Simulation summary

r2SCAN predicts that a defect pair of nitrogen substituting for oxygen and carbon substituting for silicon in alpha-quartz silicon(IV) oxide (charge 0, C1 symmetry, local vibrational mode: the 4th highest of 4, in a phonon gap) (remark: may lie within the host's longitudinal optical band) has a fraction of the mode's kinetic energy on a nearby Si atom (smaller contribution of 2 such atoms) of 0.04, a mode kinetic energy fraction on O at 1.40 Å from the defect C atom (3rd highest value among 3 such neighbors) of 0.02 and an angle of the mode eigenvector to the crystallographic c axis at the defect's carbon atom of 49 degrees.
r2SCAN predicts that a defect pair of the hydrogen interstitial and beryllium substituting for gallium in wurtzite gallium mononitride (P63mc, #186) (charge 0, C3v symmetry, local vibrational mode: the 2nd highest of 5, shared by the defect's H and Be, 2-fold degenerate) has a proportion of the vibrational mode's kinetic energy localised on the hydrogen of the defect of 0.33, a proportion of the vibrational mode's kinetic energy localised on the beryllium of the defect of 0.30, a fractional contribution to the kinetic energy of the mode from one nitrogen atom located 1.01 Å from the defect hydrogen of 0.11, a mode kinetic energy fraction on N at 1.70 Å from the defect Be atom (higher value of 2 such neighbors) of 0.05, a fraction of the mode's kinetic energy on an N atom 1.70 Å from the defect's Be (smaller fraction of 2 such atoms) of 0.05 and a fractional contribution to the kinetic energy of the mode from one nitrogen atom located 1.71 Å from the defect beryllium of 0.04.